Simulation summary

| Formula | System | Method | Remark | O 1s binding energy (referenced to the vacuum level of the adsorbate-free surface, calibrated to one measured line) [eV] | O 1s CLS relative to the substrate component [eV] | Initial-state term of ΔE<sub>B</sub>(O 1s) relative to the substrate line [eV] | Final-state contribution to the O 1s core-level shift relative to the substrate peak [eV] |
|---|---|---|---|---|---|---|---|
| a-SiO<sub>2</sub> with OH coverage of 4.1 nm⁻² | surface O atom (bonded to Si, and to Hf of the adsorbate; level with the adsorbate-free surface's top heavy atom) beside the adsorbed product of the step (O)2HfCl2* + H2O → (O)2HfCl(OH)* + HCl (earlier: HfCl4 binds at O-H and loses Cl as HCl, then the grafted group loses Cl as HCl to another O-H), surface concentration Γ = 0.69 nm⁻² | r2SCAN ΔSCF on r2SCAN+rVV10 geometries | its lab check passed, but had no case like this; one small patch, and a learned potential made the glass; the surface is metastable, as it has a lower form; the product may have lower forms | 537.35 | -0.85 | -0.47 | -0.38 |